Simulation summary

r2SCAN+rVV10 predicts that a-Sb–S (43 at.% Sb and 57 at.% S) (remark: a learned potential made the glass; this method failed its lab check; its conductivities tend to be low) has a κ_AF at 100 K of 0.161 W m⁻¹ K⁻¹, a κ_AF at 150 K of 0.183 W m⁻¹ K⁻¹, a κ_AF at 200 K of 0.195 W m⁻¹ K⁻¹, a κ_AF at 250 K of 0.201 W m⁻¹ K⁻¹, a κ_AF at 400 K of 0.209 W m⁻¹ K⁻¹ and a κ_AF at 500 K of 0.211 W m⁻¹ K⁻¹.
r2SCAN+rVV10 predicts that amorphous antimony-tellurium (25 at.% Sb and 75 at.% Te) (remark: a learned potential made the glass; this method failed its lab check; its conductivities tend to be low) has a κ_AF at 600 K of 0.166 W m⁻¹ K⁻¹.
r2SCAN+rVV10 predicts that amorphous Ti92Hf8 oxide (remark: a learned potential made the glass; this method failed its lab check; its conductivities tend to be low) has a κ_AF at 100 K of 0.507 W m⁻¹ K⁻¹, a κ_AF at 150 K of 0.754 W m⁻¹ K⁻¹, a κ_AF at 200 K of 0.937 W m⁻¹ K⁻¹, a κ_AF at 250 K of 1.07 W m⁻¹ K⁻¹, a κ_AF at 400 K of 1.28 W m⁻¹ K⁻¹ and a κ_AF at 500 K of 1.35 W m⁻¹ K⁻¹.
r2SCAN+rVV10 predicts that amorphous Si82Ge10Ca8 oxide (remark: a learned potential made the glass; the cells have voids; this method failed its lab check; its conductivities tend to be low) has a κ_AF at 600 K of 1.02 W m⁻¹ K⁻¹.
r2SCAN+rVV10 gives a-Si0.73Mg0.15Y0.12Ox (remark: a learned potential made the glass; this method failed its lab check; its conductivities tend to be low) a κ_AF at 100 K of 0.430 W m⁻¹ K⁻¹, a κ_AF at 150 K of 0.601 W m⁻¹ K⁻¹, a κ_AF at 200 K of 0.719 W m⁻¹ K⁻¹, a κ_AF at 250 K of 0.803 W m⁻¹ K⁻¹, a κ_AF at 400 K of 0.952 W m⁻¹ K⁻¹ and a κ_AF at 500 K of 1.01 W m⁻¹ K⁻¹.
r2SCAN+rVV10 gives amorphous indium-germanium-tellurium (20 at.% In, 20 at.% Ge and 60 at.% Te) (remark: a learned potential made the glass; this method failed its lab check; its conductivities tend to be low) a κ_AF at 600 K of 0.144 W m⁻¹ K⁻¹.
r2SCAN+rVV10 predicts that a-Si-Al-O-N (cation ratio Si:Al = 91:9, N/(N+O) = 0.73) (remark: a learned potential made the glass; this method failed its lab check; its conductivities tend to be low) has a κ_AF at 600 K of 1.72 W m⁻¹ K⁻¹.
r2SCAN+rVV10 predicts that amorphous Zr54Hf38Ba8 oxynitride with 50% N (remark: a learned potential made the glass; this method failed its lab check; its conductivities tend to be low) has a κ_AF at 100 K of 0.403 W m⁻¹ K⁻¹, a κ_AF at 150 K of 0.552 W m⁻¹ K⁻¹, a κ_AF at 200 K of 0.663 W m⁻¹ K⁻¹, a κ_AF at 250 K of 0.743 W m⁻¹ K⁻¹, a κ_AF at 400 K of 0.872 W m⁻¹ K⁻¹ and a κ_AF at 500 K of 0.911 W m⁻¹ K⁻¹.
r2SCAN+rVV10 predicts that a-Sn0.47Ga0.45Zn0.08Ox (remark: a learned potential made the glass; this method failed its lab check; its conductivities tend to be low) has a κ_AF at 600 K of 0.978 W m⁻¹ K⁻¹.
r2SCAN+rVV10 gives amorphous Ge37As26Ga6S31 (remark: a learned potential made the glass; this method failed its lab check; its conductivities tend to be low) a κ_AF at 600 K of 0.256 W m⁻¹ K⁻¹.
r2SCAN+rVV10 gives amorphous Si92N8 at 2.439 g/cm³ (remark: a learned potential made the glass; this method failed its lab check; its conductivities tend to be low) a κ_AF at 100 K of 0.463 W m⁻¹ K⁻¹, a κ_AF at 150 K of 0.619 W m⁻¹ K⁻¹, a κ_AF at 200 K of 0.709 W m⁻¹ K⁻¹, a κ_AF at 250 K of 0.763 W m⁻¹ K⁻¹, a κ_AF at 400 K of 0.834 W m⁻¹ K⁻¹ and a κ_AF at 500 K of 0.853 W m⁻¹ K⁻¹.
r2SCAN+rVV10 gives amorphous silicon-boron (64 at.% Si and 36 at.% B, mass density 2.424 g cm⁻³) (remark: a learned potential made the glass; this method failed its lab check; its conductivities tend to be low) a κ_AF at 600 K of 0.815 W m⁻¹ K⁻¹.
r2SCAN+rVV10 predicts that amorphous Sb42As19Se39 (remark: a learned potential made the glass; this method failed its lab check; its conductivities tend to be low) has a κ_AF at 600 K of 0.171 W m⁻¹ K⁻¹.
r2SCAN+rVV10 gives amorphous Ge28Sb19Se27Te26 (remark: a learned potential made the glass; this method failed its lab check; its conductivities tend to be low) a κ_AF at 600 K of 0.164 W m⁻¹ K⁻¹.
r2SCAN+rVV10 predicts that amorphous titanium silicon hafnium oxide (Si/(Ti+Si+Hf) = 0.37, Hf/(Ti+Si+Hf) = 0.24) (remark: a learned potential made the glass; this method failed its lab check; its conductivities tend to be low) has a κ_AF at 100 K of 0.387 W m⁻¹ K⁻¹, a κ_AF at 150 K of 0.544 W m⁻¹ K⁻¹, a κ_AF at 200 K of 0.660 W m⁻¹ K⁻¹, a κ_AF at 250 K of 0.746 W m⁻¹ K⁻¹, a κ_AF at 400 K of 0.897 W m⁻¹ K⁻¹ and a κ_AF at 500 K of 0.950 W m⁻¹ K⁻¹.
r2SCAN+rVV10 gives a-Si0.545N0.455:H (23 at.% H, mass density 2.465 g cm⁻³) (remark: a learned potential made the glass; this method failed its lab check; its conductivities tend to be low) a κ_AF at 100 K of 0.392 W m⁻¹ K⁻¹, a κ_AF at 150 K of 0.586 W m⁻¹ K⁻¹, a κ_AF at 200 K of 0.725 W m⁻¹ K⁻¹, a κ_AF at 250 K of 0.825 W m⁻¹ K⁻¹, a κ_AF at 400 K of 1.00 W m⁻¹ K⁻¹ and a κ_AF at 500 K of 1.06 W m⁻¹ K⁻¹.